Within DFT (r2SCAN), hexagonal aluminium nitride (P63mc, No. 186) (wurtzite structure, in shear on (11-20) along [0001], other stresses relaxed) is found to have a distance between the Al-N neighbours that the load stretches most (at 0% shear strain) of 1.887 Å, a distance between the Al-N neighbours that the load stretches most (at 1.4% shear strain) of 1.890 Å, a distance between the Al-N neighbours that the load stretches most (at 3.5% shear strain) of 1.895 Å, a distance between the Al-N neighbours that the load stretches most (at 7% shear strain) of 1.904 Å, a distance between the Al-N neighbours that the load stretches most (at 10.5% shear strain) of 1.916 Å and a distance between the Al-N neighbours that the load stretches most (at 14% shear strain) of 1.929 Å.